formula & space group & system & functional & remark & result \\
\hline
free-standing (-111) slab of monoclinic (P21/c) HfO₂ with 8 cation layers & - & adsorbate density 4 H₂O/44 Å² on each face & r²SCAN+rVV10 & not checked against measurements; some molecules are loosely bound and turn easily; sensitive to the arrangement of H; the k-mesh can miss a band edge & ionisation energy (mean of both faces) 5.49 eV; electron affinity (mean of both faces) 0.89 eV; theoretical band gap (counting any surface states) 4.60 eV \\
SiOCH, modeled as methylated amorphous SiO₂ with 2.8 Si-CH₃ and 1.4 OH per nm² & - & reaction toluidine → C7H8N* + H* (by N-H scission, opening one of the surface's Si-O bonds; toluidine = p-toluidine), cell footprint 1.45 nm² & HSE06-D3(BJ)//r²SCAN+rVV10 & not checked against measurements; one patch of a glass that a learned potential made; the slab may have a lower form & reaction energy (from the separated reactants to the adsorbed products) 0.32 eV \\
bare Ru(0001) & - & reaction Ru(tmm)(CO)3 → Ru(tmm)(CO)2* + CO* (Ru(tmm)(CO)3 = tricarbonyl(trimethylenemethane)ruthenium) at a full inhibitor layer of 3-hexyne (bound by hexyne → C6H9* + ½ H2; 3.2 per nm²), less one molecule per cell,, 1.57 nm² cell & rev-vdW-DF2//r²SCAN+rVV10 & not checked against measurements; the inhibitors move aside, over an unknown barrier; the top may be a constrained point on the way into the layer & transition-state energy (relative to the separated reactants) 1.13 eV; shift of the transition-state energy by the inhibitor (inhibited less uninhibited surface, each at its best site) 4.46 eV \\
underdense amorphous InGaZnO₄ of density 5.53 g/cm³ & - & O atom (bonded to 1 In, 1 Ga and 1 Zn; 2.80 Å from the defect) at interstitial H (charge -1; as H on metal; nearest metals In at 1.9 Å, In at 2.0 Å, Zn at 2.2 Å, Ga at 3.2 Å and Zn at 3.3 Å) & LAK on r²SCAN geometries & such values missed their lab check; a learned potential made the glass; usually not the lowest form at this charge & quadrupole coupling C_Q of ¹⁷O 3.93 MHz \\
Si₂₂C₂₂O₃₃H₆₆ supercell representing low-k OSG (SiCOH) with one terminal methyl per Si & - & one triplet O2 molecule, guest stationary in the most stable position of one cell, its centre 1.1 Å from the nearest atom of the empty glass, nearest guest–host pair O–H at 2.60 Å & r²SCAN+rVV10 & the glass is a bond-switching model; the search can miss sites where the gas takes an electron or reacts & Bader charge of the molecule -0.02 e; share of the free molecule's spin that stays on it 0.99; bond length in the molecule 1.223 Å; largest displacement of an atom of the glass 3.23 Å; strain energy of the glass 0.03 eV \\
O interstitial at the asymmetric Σ75 (3 -4 0)/(2 -11 10) GB (θ = 52.2°) in CsCl-structured NiAl & - & stability rank 1 (of 141 sites, from the most stable down) by ML interatomic potential, 0.81 solute atoms per nm² of area & r2SCAN meta-GGA & may depend on the cell's size & shortest O-Al distance 1.79 Å; Voronoi volume of the O solute 10.5 Å³ \\
SiC & P63mc & (10-10) surface, 4H polytype, 16.0 Å slab, relaxed in the 1×1 cell, cut between atomic planes 0.89 Å apart, with Si and C outermost on both sides, for the Si atom 0.63 Å below the outermost atom & r2SCAN meta-GGA & - & outward displacement from the bulk site 0.13 Å; lateral displacement from the bulk site 0.07 Å; Bader charge 2.78 e; shortest Si-C distance 1.834 Å \\
the gas-phase dissociative ionization e⁻ + RuCpH(CO) → RuCpH⁺ + CO + 2 e⁻ & - & - & ωB97M-V//ωB97X-D3(BJ) & not checked against measurements & thermochemical threshold energy at 0 K 9.07 eV \\
Si3N4 & P63/m & β-Si3N4-type structure, in biaxial tension in (11-20), equal strains in the plane, free along its normal & r2SCAN meta-GGA & past the first instability in r2SCAN & lowest phonon frequency (over a small supercell's wavevectors without the translations, negative if imaginary, at 18% biaxial strain) 2.43 THz \\
clean Si(100)-p(2×2) surface with asymmetric dimers & - & N atom (bonded to 2 H and C, and to Si of the surface) of intact adsorbed MeNH2, θ = 0.85 nm⁻² & r²SCAN on r²SCAN+rVV10 geometries & - & Bader charge of N (ground state) -1.43 e; Bader charge of N (with the core hole, counting its charge) -1.36 e; adsorbate's gain of Bader electrons with the core hole (which overstates the charge transfer) 0.27 \\
beta-gallium(III) oxide & - & N substituting for O next to Sn substituting for Ga (N_O–Sn_Ga), charge 0, on the O site with 4 Ga at 1.87 to 2.07 Å and the Ga site with 6 O at 1.94 to 2.07 Å, atom: Sn with 5 O at 2.04 to 2.14 Å and 1 N at 2.06 Å, part of the defect & r²SCAN ΔSCF & such values missed their lab check, which had only other elements & core-level Sn 3d binding-energy shift (relative to Sn on Ga's site at charge +1) -0.84 eV; initial-state part of the Sn 3d shift (relative to Sn on Ga's site at charge +1) -0.76 eV; final-state (screening) part of the Sn 3d shift (relative to Sn on Ga's site at charge +1) -0.08 eV \\
the reaction BHOH* → BOH* + H* on Mo(321) & - & - & RPBE//rev-vdW-DF2 & - & activation barrier from the adsorbed reactant 0.17 eV \\
amorphous oxide with a metal composition of In:Ga:Zn = 2:3:1 & - & O atom (bonded to 1 In, 1 Ga and 2 Zn; 2.84 Å from the defect) at an O vacancy (charge +2; the missing O was bonded to 1 In and 2 Ga; nearest metals In at 2.2 Å, Ga at 2.2 Å, Ga at 2.3 Å, In at 3.4 Å and Zn at 3.4 Å) & LAK on r²SCAN geometries & such values missed their lab check; a learned potential made the glass & quadrupole coupling C_Q of ¹⁷O -1.77 MHz \\
single Mo atom on suspended single-layer 1T-HfS₂ with one V_S in the top face & - & at the first-order saddle point of the penetration path & r²SCAN+rVV10 & the spin state depends on the k-mesh & Hirshfeld moment of Mo 0.29 μB; net spin moment 2 μB \\
gaseous ZrH3Cl⁺ & - & doublet, rearranged, cation of: chlorotrihydridozirconium & ωB97X-D3(BJ) & - & Hirshfeld charge on the Zr atom 1.00 e; least positive Hirshfeld charge on one H atom -0.13 e; most positive Hirshfeld charge on one H atom 0.09 e; Hirshfeld charge on the Cl atom -0.04 e; Hirshfeld spin population on the Zr atom 0.90; lowest Hirshfeld spin population on one H atom 0.01 \\
acid hydrolysis of the In–N bond in the InN cluster model In(OH)₂(H₂O)-NH₂ by aqueous H₃O⁺ & - & 3 additional explicit water molecules, 1 M etchant, hydrolysis & B3LYP-D4/C-PCM & this method missed its lab check; the metal has fewer neighbors than in many solids, so may react far more easily than its film; the metal may hold too few waters; ωB97M-V's barriers on metals are below measured ones & Gibbs energy rise at 25 °C (between the two points that set ωB97M-V's barrier) 56.0 kJ/mol \\
gas-phase reaction Si(NMe2)3(OtBu) → Si(NMe2)3 + OtBu & - & - & ωB97M(2)//PBE0-D3(BJ) & not checked against measurements & bond dissociation enthalpy at 298 K 513.9 kJ/mol \\
interstitial O at the Σ3 (111)[1-10] symmetric tilt grain boundary in CsCl-type RuAl & - & 3.24 solute atoms per nm² & PBEsol + Landauer transport & the same calculation in r2SCAN missed its lab check on pure metals' clean boundaries; may not be converged & specific resistance added to the clean boundary's -0.37 fΩ m²; specific resistance 1.13 fΩ m²; mean electron reflection probability 61.0 %; Landauer conductance per area 0.5399 ×10¹⁵ S/m² \\
IrH(PF₃)₄ on the (111) surface of iridium precovered with 5.0 phosphorus atoms per nm² & - & 1.61 nm² of surface per periodic cell & RPBE//rev-vdW-DF2 & the same calculation in rev-vdW-DF2 missed its lab check on clean surfaces; an adsorbed state may be short-lived & change in adsorption energy from the clean surface (positive if weaker) -0.08 eV \\
amorphous Al₂O₃ with no adsorbates or capping groups & - & etch step HBr(g) → Br (on 1 Al) + H (on 1 O) (HBr splitting its H-Br bond, starting over Al and O), computational cell spanning 1.11 nm² in the surface plane & r²SCAN+rVV10 & one patch of a glass that a learned potential made & highest occupied level of the slab (before the step, relative to vacuum) -7.20 eV; lowest unoccupied level of the slab (before the step, relative to vacuum) -2.90 eV; change in the cell's outward dipole (with the products adsorbed, from the surface before the step) -0.11 e Å \\
dissociation of adsorbed SiFI₂ into SiFI* and I* on Si-terminated Mo₃Si(110) & - & - & optB88-vdW//rev-vdW-DF2 & the same calculation in rev-vdW-DF2 missed its lab check & activation barrier from the adsorbed reactant 0.23 eV \\